{"compound": "Ba2LaTaO6", "space_group": "C2/m", "method": "MACE-MPA-0 (machine-learned potential)", "formation energy from the elements [eV/atom]": -3.25}